Calculated properties

Calculations on an ultrathin sheet of PbHgTe₂ in R3m (1 layer) with optB86b-vdW yield a mean electron mass of 0.05 electron masses.